Computed values

* slab model of the orthorhombic Pca21 HfO₂ (100) surface (free-standing, 3 cation layers), polar axis c, bare: HSE06 on r2SCAN+rVV10 geometries (remark: not checked against measurements) bulk energy of the parent phase with respect to monoclinic P21/c bulk 72.4 meV per cation
* slab model of the orthorhombic Pca21 Hf₀.₅Zr₀.₅O₂ (011) surface (free-standing, 4 cation layers), polar axis c, Hf and Zr in alternate planes, bare: r2SCAN on r2SCAN+rVV10 geometries (remark: not checked against measurements) bulk energy of the parent phase with respect to monoclinic P21/c bulk 54.6 meV per cation
* slab model of the orthorhombic Pca21 ZrO₂ (111) surface (free-standing, 5 cation layers), polar axis c, 1×2 cell, with 3 × (OH⁻ added on the positive face and H⁺ added on the negative face) per 92 Å² cell: LDA on r2SCAN+rVV10 geometries (remark: not checked against measurements) bulk energy of the parent phase with respect to monoclinic P21/c bulk 40.1 meV per cation